## Fe13 Ir3 (Amm2)
r²SCAN results
resistivity times mean free path along worst axis: 16.4 ×10⁻¹⁶ Ω m²
spin polarisation of current: 37 %

## Ba2 Ca4 Ni1 (I4/mmm)
r²SCAN results
resistivity times mean free path along worst axis: 72.1 ×10⁻¹⁶ Ω m²
spin polarisation of current: 26 %

## YTi2Co3 (P4/mmm)
r²SCAN results
resistivity times mean free path along worst axis: 40.6 ×10⁻¹⁶ Ω m²
spin polarisation of current: 51 %

## Ca2 Ga3 Ir4 Zn1 (P4̄m2)
r²SCAN results
resistivity times mean free path along worst axis: 40.2 ×10⁻¹⁶ Ω m²

## Ag2 Ir1 La8 (C2/m)
r²SCAN results
resistivity times mean free path along worst axis: 32.4 ×10⁻¹⁶ Ω m²
spin polarisation of current: 3 %

## Fe7 W6 (R3̄m)
r²SCAN results
resistivity times mean free path along worst axis: 21.7 ×10⁻¹⁶ Ω m²

## TaV2Se4S2 (P3m1)
r2SCAN+rVV10 results
resistivity times mean free path along worst axis: 866 ×10⁻¹⁶ Ω m²
spin polarisation of current: 15 %

## Se1 Te1 Ti1 (P3m1)
r2SCAN+rVV10 results
resistivity times mean free path along worst axis: 214 ×10⁻¹⁶ Ω m²

## Ti10Ge3Sb3 (P-62m)
r²SCAN results
resistivity times mean free path along worst axis: 41.2 ×10⁻¹⁶ Ω m²
spin polarisation of current: -12 %

## Ba3 Ga3 In2 (P6₃/mmc)
r²SCAN results
resistivity times mean free path along worst axis: 57.0 ×10⁻¹⁶ Ω m²

## Au1 Rh1 Zr2 (Amm2)
r²SCAN results
resistivity times mean free path along worst axis: 18.8 ×10⁻¹⁶ Ω m²

## Al1 Ti6 Zn1 (P4/mmm)
r²SCAN results
resistivity times mean free path along worst axis: 18.6 ×10⁻¹⁶ Ω m²

## Ir1 La3 Pt2 Zn3 (P6̄2m)
r²SCAN results
resistivity times mean free path along worst axis: 22.6 ×10⁻¹⁶ Ω m²

## C1 P1 S2 Sc4 (P2/m)
r²SCAN results
resistivity times mean free path along worst axis: 23.6 ×10⁻¹⁶ Ω m²

## Sm2Fe17H3 (R-3m)
r²SCAN results
resistivity times mean free path along worst axis: 24.1 ×10⁻¹⁶ Ω m²
spin polarisation of current: 63 %

## Au1 Cu4 Ga1 (Pmmn)
r²SCAN results
resistivity times mean free path along worst axis: 9.43 ×10⁻¹⁶ Ω m²

## CaIn2Sn6 (C2/m)
r²SCAN results
resistivity times mean free path along worst axis: 19.2 ×10⁻¹⁶ Ω m²

## La5IrIn2 (Pbam)
r²SCAN results
resistivity times mean free path along worst axis: 32.2 ×10⁻¹⁶ Ω m²

## Ni2 Sb3 Te1 (Pm)
r²SCAN results
resistivity times mean free path along worst axis: 19.3 ×10⁻¹⁶ Ω m²

## Ag1 Ca4 Ir1 (C2/c)
r²SCAN results
resistivity times mean free path along worst axis: 32.8 ×10⁻¹⁶ Ω m²

## La3 Ni4 Si4 (Immm)
r²SCAN results
resistivity times mean free path along worst axis: 23.9 ×10⁻¹⁶ Ω m²

## H6 Ni2 Pa1 (P6/mmm)
r²SCAN results
resistivity times mean free path along worst axis: 34.1 ×10⁻¹⁶ Ω m²
spin polarisation of current: -5 %

## Sc2Ag4In3 (P-3m1)
r²SCAN results
resistivity times mean free path along worst axis: 21.2 ×10⁻¹⁶ Ω m²

## CrNiRhPt (Pmmm)
r²SCAN results
resistivity times mean free path along worst axis: 7.52 ×10⁻¹⁶ Ω m²
spin polarisation of current: 50 %